DFT results

Mg4ZnSe5 (space group I-4m2) / PBEsol / elastic constant C13: 43.77 GPa / elastic constant C33: 65.38 GPa / elastic constant C44: 23.34 GPa / Poisson's ratio (Hill average): 0.350 / longitudinal speed of sound in a polycrystal: 4.468 km/s / transverse speed of sound in a polycrystal: 2.146 km/s
SrSb2Sc2O7 (space group R32) / PBEsol / elastic constant C13: 18.86 GPa / elastic constant C33: 43.59 GPa / elastic constant C44: 7.40 GPa / Poisson's ratio (Hill average): 0.353 / longitudinal speed of sound in a polycrystal: 3.809 km/s / transverse speed of sound in a polycrystal: 1.817 km/s
Co-Cu compound CoCu8 (space group I4/mmm, #139) / PBEsol / elastic constant C13: 152.3 GPa / elastic constant C33: 211.1 GPa / elastic constant C44: 101.1 GPa / largest spin moment on one atom: 1.137 μB / Poisson's ratio (Hill average): 0.341 / longitudinal speed of sound in a polycrystal: 5.215 km/s
Cu2CdCl4 (copper cadmium chloride) (space group P-42m, #111) / PBEsol / elastic constant C13: 20.72 GPa / elastic constant C33: 31.04 GPa / elastic constant C44: 9.79 GPa / Poisson's ratio (Hill average): 0.358 / longitudinal speed of sound in a polycrystal: 2.926 km/s / transverse speed of sound in a polycrystal: 1.378 km/s
ZnSiN2 (space group I-42d, #122) / PBEsol / elastic constant C13: 167.9 GPa / elastic constant C33: 302.7 GPa / elastic constant C44: 171.8 GPa / Poisson's ratio (Hill average): 0.261 / longitudinal speed of sound in a polycrystal: 8.685 km/s / transverse speed of sound in a polycrystal: 4.942 km/s
ordered Sc0.2In0.8N (space group I4/m, #87) / PBEsol / elastic constant C13: 129.8 GPa / elastic constant C33: 281.9 GPa / elastic constant C44: 125.4 GPa / Poisson's ratio (Hill average): 0.263 / longitudinal speed of sound in a polycrystal: 6.453 km/s / transverse speed of sound in a polycrystal: 3.657 km/s
Pt2AuCu (space group P4/mmm) / PBEsol / elastic constant C13: 198.5 GPa / elastic constant C33: 266.5 GPa / elastic constant C44: 64.61 GPa / Poisson's ratio (Hill average): 0.399 / longitudinal speed of sound in a polycrystal: 3.983 km/s / transverse speed of sound in a polycrystal: 1.632 km/s
AgNi2VS4 (silver nickel vanadium sulfide) (space group P-42m, #111) / PBEsol / elastic constant C13: 24.38 GPa / elastic constant C33: 78.95 GPa / elastic constant C44: 7.53 GPa / largest spin moment on one atom: 0.492 μB / Poisson's ratio (Hill average): 0.347 / longitudinal speed of sound in a polycrystal: 3.964 km/s
Li2ZrI6 (lithium zirconium iodide) (space group R-3, #148) / rVV10 / elastic constant C13: 8.21 GPa / elastic constant C33: 28.68 GPa / elastic constant C44: 7.14 GPa / Poisson's ratio (Hill average): 0.265
W-Ru-Ir compound W2RuIr (space group I4/mmm, #139) / PBEsol / elastic constant C13: 261.7 GPa / elastic constant C33: 534.9 GPa / elastic constant C44: 209.8 GPa / Drude plasma energy (mean over directions): 7.855 eV / Drude plasma energy (in the basal plane): 8.337 eV / Drude plasma energy (along c): 6.788 eV
Ba-In-Pd-Cd compound BaInPdCd (space group R3m, #160) / PBEsol / elastic constant C13: 25.34 GPa / elastic constant C33: 49.34 GPa / elastic constant C44: 17.56 GPa / Poisson's ratio (Hill average): 0.314 / longitudinal speed of sound in a polycrystal: 3.161 km/s / transverse speed of sound in a polycrystal: 1.646 km/s
HfSn2S4Se2 (space group P-3m1, #164) / optB88-vdW / elastic constant C13: 13.01 GPa / elastic constant C33: 33.13 GPa / elastic constant C44: 9.42 GPa / Poisson's ratio (Hill average): 0.245